## TiMo5AlAg in Pmm2
PET-MAD-S 1.6 (machine-learned potential) results
formation energy: 0.0 eV per atom

## ordered Sr₀.₇₅Ca₀.₂₅NiC in I4̄2m, no. 121
PBEsol results
formation energy: 0.1 eV per atom

## LaWN3 in Pm
rev-vdW-DF2 results
formation energy: -1.3 eV per atom

## Ag₂GaBSSe₃ in P1, no. 1
LDA results
formation energy: -0.3 eV per atom

## BaCaSb in P4/nmm, no. 129
PBEsol results
formation energy: -0.9 eV per atom

## CaMg₂Ag₄ in I4/mmm, no. 139
r2SCAN results
formation energy: -0.2 eV per atom

## KCO3 in R-3c
SevenNet-l3i5 (machine-learned potential) results
formation energy: -1.5 eV per atom

## Zr₃C₂Si in P6₃/mmc, no. 194
r2SCAN+SOC results
formation energy: -1.0 eV per atom

## TiPdAg2 in Pmmn
MACE-MPA-0 (machine-learned potential) results
formation energy: -0.2 eV per atom

## Ca2La4Sn2ON in I4/mmm
PBEsol results
formation energy: -1.3 eV per atom

## ordered In₀.₇₅Ga₀.₂₅P₀.₅Sb₀.₅ in C2/m, no. 12
r2SCAN+SOC results
formation energy: 0.0 eV per atom

## NaSrCdBi in F4̄3m, no. 216
PBEsol results
formation energy: -0.5 eV per atom

## MgLa2Y in P4mm
PBEsol results
formation energy: 0.0 eV per atom

## K₂HgSiS₄ in I4̄2m, no. 121
PBEsol results
formation energy: -0.8 eV per atom

## NbTa2 in Fd-3m
HSE06 results
formation energy: 0.1 eV per atom

## ZrIr₂Ga in I4/mmm, no. 139
WC results
remark: doubtful: it includes the strain energy of another functional's geometry
formation energy: -0.8 eV per atom